## CuCoAl2 [P4/mmm, No. 123]
PBEsol results
D(E) averaged from about 0.2 eV below to about 0.2 eV above EF: 0.515 states/eV per atom
average Fermi velocity: 4.676 10⁵ m/s

## AlPb2NbO6 [I4mm, No. 107], ordered Amm2 structure with 100% unlike-atom pairs
PBE results
ΔHf: -2.13 eV per atom

## Al4NP3 [R3m]
r2SCAN results
lowest zone-centre optic mode frequency (negative when imaginary): 89.25 1/cm

## ordered Si0.5Sn0.5 [P-3m1, No. 164]
GFN1-xTB (tight binding) results
compression modulus: 56 GPa

## Co3PtSi4 [R3, No. 146], under +1.12% shear between [11-20] and [0001]
r2SCAN results
D(E) averaged from about 0.2 eV below to about 0.2 eV above EF: 0.415 states/eV per atom

## InNiO3 [P63/mmc]
PBE results
ΔHf: -1.13 eV per atom

## ordered Sb2Se0.5Te2.5 [P1, No. 1], (100) biaxial strain, ε = +1%
PBE+D3(BJ) results
remark: doubtful: it relaxed to a cell whose proportions differ from the given one's by over 8%
volume: 31.0 A^3/atom

## MnRh3B2C2 [P-6m2, No. 187], -2.4% [0001] uniaxial strain
PW91 results
D(E) averaged from about 0.2 eV below to about 0.2 eV above EF: 0.286 states/eV per atom